{"compound": "orthorhombic Au4Gd3Ge4", "space_group": "Immm", "method": "r2SCAN meta-GGA", "compression modulus [GPa]": 104}
{"compound": "monoclinic V2Cr3KS8", "space_group": "C2/m", "method": "r2SCAN meta-GGA", "cell volume per atom [Å³/atom]": 18.6}
{"compound": "KLiBeF4", "space_group": "P63", "method": "r2SCAN+rVV10", "net magnetization [Bohr magnetons per atom]": 0.00}
{"compound": "chalcopyrite AlCuS2", "method": "HSE06 hybrid DFT", "calculated bandgap energy [eV]": 3.15, "expt.": "band gap 3.45 eV"}
{"compound": "rhombohedral LuYB2O6", "space_group": "R-3", "method": "GGA-PBE", "mass density [g/cm^3]": 5.35, "energy relative to competing phases [meV/atom]": 12, "crystal binding energy relative to isolated atoms [eV per atom]": 7.03}
{"compound": "tetragonal ZnMn2Ge", "space_group": "P4/mmm", "method": "r2SCAN meta-GGA", "cell volume per atom [Å³/atom]": 14.1}
{"compound": "tetragonal CdEuSb2", "space_group": "I4/mmm", "method": "r2SCAN+rVV10", "maximum local magnetic moment [μ_B]": 6.85, "magnetisation μ_0M [T]": 0.00, "abs((N_↑ − N_↓)/(N_↑ + N_↓)) at E_F [%]": 0.0, "ferromagnetic stabilization energy relative to the lowest competing magnetic order [meV per magnetic atom]": -15}
{"compound": "triclinic Ga4Rb2O7", "space_group": "P-1", "method": "r2SCAN meta-GGA", "calculated bandgap energy [eV]": 3.35}
{"compound": "Ga2TeS2", "space_group": "I41md", "method": "DD-RSH-CAM with spin-orbit coupling", "calculated bandgap energy [eV]": 3.36}
{"compound": "Mn5O8", "space_group": "C2/m", "method": "PBE+U", "E_form [eV per atom]": -1.90}
{"compound": "Y2Pt2In", "space_group": "P4/mbm", "method": "r2SCAN meta-GGA", "compression modulus [GPa]": 107}
{"compound": "CrMoO4", "space_group": "I41md", "system": "element: Cr", "method": "PBEsol+U+V", "average linear-response Hubbard U [eV]": 7.00, "mean extended Hubbard parameter V for metal–ligand pairs (linear response) [eV]": 1.35, "d-orbital contribution to the valence band maximum from PBEsol+U+V [%]": 48}
{"compound": "CsTaTe3", "space_group": "P63/mmc", "method": "r2SCAN meta-GGA", "calculated bandgap energy [eV]": 0.00}
{"compound": "Na4HgSb2", "space_group": "R-3m", "method": "r2SCAN+rVV10", "net magnetization [Bohr magnetons per atom]": 0.00}
{"compound": "trigonal CaGe2Cl4", "space_group": "P-3m1", "method": "HSEsol", "E_form [eV per atom]": -1.45}
{"compound": "orthorhombic CoMgH3", "space_group": "Pnma", "method": "r2SCAN meta-GGA", "mass density [g/cm^3]": 3.97, "energy relative to competing phases [meV/atom]": 42, "crystal binding energy relative to isolated atoms [eV per atom]": 2.90}
{"compound": "rhombohedral RhTe6Br3", "space_group": "R-3c", "method": "HSE06 hybrid DFT", "calculated minimum direct band gap [eV]": 1.92}
{"compound": "monoclinic Tl3Ag7Te4", "space_group": "Pm", "method": "GGA-PBE", "calculated bandgap energy [eV]": 0.00}
{"compound": "Cs2Pd2CrS4", "space_group": "Cmcm", "method": "GGA-PBE", "E_form [eV per atom]": -0.79}
{"compound": "orthorhombic PdFeKF6", "space_group": "Pmmm", "method": "r2SCAN+U", "mass density [g/cm^3]": 3.88, "energy relative to competing phases [meV/atom]": 38}
{"compound": "TiTaS", "space_group": "P4/nmm", "method": "r2SCAN+rVV10", "net magnetization [Bohr magnetons per atom]": 0.00}
{"compound": "rhombohedral SnBiI2", "space_group": "R-3m", "method": "r2SCAN+rVV10", "cell volume per atom [Å³/atom]": 39.8}
{"compound": "orthorhombic Ga5Cu2Li3Se10", "space_group": "C222", "method": "r2SCAN+rVV10", "remark": "the crystal is unstable", "energy released on O2 uptake [eV per molecule]": 4.97}
{"compound": "CoB2O4", "space_group": "I-4", "method": "r2SCAN+U", "cell volume per atom [Å³/atom]": 8.4}